First-principles data

With MACE-MPA-0+D3(BJ) (machine-learned potential), we obtain for a neutral Te vacancy (site 1 of 4) in In8Te4Se3S (Pm) (32-atom cell, from the pure elements) a formation energy of 1.72 eV.

Calculations on a neutral Ta vacancy in Hf2TaSe4Te2 (P3m1) (36-atom cell, from the pure elements) with HSE06+D3(BJ) (remark: doubtful: it includes the strain energy of another functional's geometry) yield a formation energy of 2.10 eV.

Calculations on a neutral missing zirconium atom (Va$_{Zr}$) in intermetallic ZrV$_{4}$W (F$\bar{4}$3m) (24-atom cell, chemical potentials of the pure elements) with PBEsol yield a formation energy of 5.47 eV.

With PET-OMat-S+D3(BJ) (machine-learned potential), we obtain for a neutral bromine antisite on the lanthanum site (Br$_{La}$) in La$_{2}$GeBr$_{2}$ (P$\bar{3}$m1) (35-atom cell, chemical potentials of the pure elements) a formation energy of 2.56 eV.

With PET-OMat-S (machine-learned potential), we obtain for a neutral Ta vacancy in TaWRu6 (P4/mmm) (32-atom cell, from the pure elements) a formation energy of 4.46 eV.

Calculations on a neutral titanium antisite on the hafnium site (Ti$_{Hf}$) (site 1 of 2) in hafnium titanium tin sulfide Hf$_{2}$TiSnS$_{8}$ (P3m1) (36-atom cell, chemical potentials of the pure elements) with r²SCAN+D3(BJ) yield a formation energy of 1.03 eV.

With PET-MAD-S 1.6 (machine-learned potential), we obtain for a neutral Au-on-Sn antisite in Pt6AuSn (P4/mmm) (32-atom cell, from the pure elements) a formation energy of 2.00 eV.

Calculations on a neutral Sn-on-In antisite in Au4Ag5InSn2 (P3m1) (48-atom cell, from the pure elements) with vdW-DF-cx (remark: doubtful: it includes the strain energy of another functional's geometry) yield a formation energy of 0.14 eV.